Within PBE, FeNa₂O₄ [Cmcm] (under biaxial strain of -0.8% in the (001) plane) (remark: without LO-TO splitting) is found to have a top zone-centre optical mode of 877 cm^-1.
Within MACE-MPA-0 (machine-learned potential), AgSn [Pm-3m] (remark: without LO-TO splitting) is found to have a top zone-centre optical mode of 70 cm^-1.